Calculated properties

Task: estimate the r²SCAN+rVV10 result for K₂ZnSbH (P2₁/m, No. 11).
Answer: distance to the next valence band 0.00 eV

Task: estimate the DFT-r2SCAN result for Ag₃AsS₄ (Pmn2₁, No. 31).
Answer: distance to the next valence band 0.00 eV

Q: What does r²SCAN+rVV10 give for Mg₄GeSe₆ (Cc, No. 9)?
A: The distance to the next valence band is 0.00 eV.

Task: estimate the r²SCAN+rVV10 result for Tl3LaTb2Te6 (C2/m).
Answer: distance to the next valence band 0.88 eV

Q: What does r²SCAN+rVV10 give for C₂H₈NO₆P (P2₁/c, No. 14)?
A: The distance to the next valence band is 0.00 eV.

Q: What does DFT-r2SCAN give for Al₂O₃ (C2/m, No. 12)?
A: The distance to the next valence band is 0.36 eV.

Q: What does r²SCAN+rVV10 give for NH4AlBr4 (I41/a)?
A: The distance to the next valence band is 0.00 eV.

Q: What does r²SCAN+rVV10 give for C₅H₄O₂N₄ (P1̄, No. 2)?
A: The distance to the next valence band is 0.07 eV.

Task: estimate the r²SCAN+rVV10 result for Ca₃Te₂Se (Immm, No. 71).
Answer: distance to the next valence band 0.09 eV

Task: estimate the DFT-r2SCAN result for ordered PbZr₀.₂₅Ti₀.₇₅O₃ (I4mm, No. 107).
Answer: distance to the next valence band 0.00 eV

Task: estimate the DFT-r2SCAN result for LiTl2SbO6 (R3).
Answer: distance to the next valence band 0.00 eV

Task: estimate the DFT-r2SCAN result for KGaH₂ (Pnma, No. 62).
Answer: distance to the next valence band 0.00 eV

Q: What does DFT-r2SCAN give for KInS2 (R-3m)?
A: The distance to the next valence band is 0.00 eV.

Q: What does r²SCAN+rVV10 give for Na₃Tl₂I₅ (R3̄m, No. 166)?
A: The distance to the next valence band is 0.33 eV.

Q: What does r²SCAN+rVV10 give for KTlSiS3 (C2/m)?
A: The distance to the next valence band is 0.22 eV.

Q: What does r²SCAN+rVV10 give for C₇H₁₂AgN₅S₃ (P1̄, No. 2)?
A: The distance to the next valence band is 0.08 eV.

Q: What does DFT-r2SCAN give for PbZnUO5 (C2/c)?
A: The distance to the next valence band is 0.00 eV.

Q: What does r²SCAN+rVV10 give for Ca₃Se₂S (Immm, No. 71)?
A: The distance to the next valence band is 0.00 eV.

Q: What does DFT-r2SCAN give for K₂ZnSi₄O₁₀ (P2₁2₁2₁, No. 19)?
A: The distance to the next valence band is 0.00 eV.

Task: estimate the DFT-r2SCAN result for Y₃BO₆ (Cmc2₁, No. 36).
Answer: distance to the next valence band 0.11 eV

Q: What does DFT-r2SCAN give for PbUV₂O₉ (P2₁/c, No. 14)?
A: The distance to the next valence band is 0.00 eV.

Task: estimate the r²SCAN+rVV10 result for C₇H₇N₃OS (P1̄, No. 2).
Answer: distance to the next valence band 0.12 eV

Task: estimate the r²SCAN+rVV10 result for C26H12N4S2 (P-1).
Answer: distance to the next valence band 0.44 eV

Q: What does DFT-r2SCAN give for SrHf₄(PO₄)₆ (R3̄, No. 148)?
A: The distance to the next valence band is 0.00 eV.

Task: estimate the r²SCAN+rVV10 result for C₁₁H₁₅N₃OS (P1̄, No. 2).
Answer: distance to the next valence band 0.03 eV

Task: estimate the r²SCAN+rVV10 result for TlIn₄Cl₅ (I4/m, No. 87).
Answer: distance to the next valence band 0.54 eV

Task: estimate the r²SCAN+rVV10 result for C₈H₉NO₆ (Pc, No. 7).
Answer: distance to the next valence band 0.09 eV

Task: estimate the r²SCAN+rVV10 result for Fr₂RbTlBr₆ (Fm3̄m, No. 225).
Answer: distance to the next valence band 0.00 eV

Task: estimate the r²SCAN+rVV10 result for BaZrS₃ (Cc, No. 9).
Answer: distance to the next valence band 0.01 eV

Q: What does DFT-r2SCAN give for Ra₂CaC₆O₆N₆ (R3̄, No. 148)?
A: The distance to the next valence band is 0.01 eV.

Task: estimate the DFT-r2SCAN result for Bi₄V₂O₁₁ (C2, No. 5).
Answer: distance to the next valence band 0.01 eV

Q: What does r²SCAN+rVV10 give for Rb₂Sc₂SnS₆ (C2/m, No. 12)?
A: The distance to the next valence band is 0.00 eV.